Simulation summary

At the rev-vdW-DF2 level, the reaction MoO2Cl2(g) + CH3OH(g) → Mo(s) + CO2(g) + 2 HCl(g) + H2O(g) (remark: this method missed its lab check, putting depositions too far uphill) shows a reaction energy from total electronic energies of 1.31 eV, a reaction free energy ΔG(T = 200 °C, p_i = 1 bar for each gas) of -0.01 eV, a reaction free energy ΔG(T = 300 °C, p_i = 1 bar for each gas) of -0.25 eV and a reaction free energy ΔG(T = 400 °C, p_i = 1 bar for each gas) of -0.49 eV.